Computed values

| Formula | Case | Method | Remark | Segregation energy at the most stable site, relative to the most stable site in bulk Mo (negative = bound) [eV] |
|---|---|---|---|---|
| Ru solute at the Σ5 (210)[001] STGB in bcc Mo | 1.13 solutes per nm² of boundary | PBEsol | the same calculation in r2SCAN missed its lab check | -0.92 |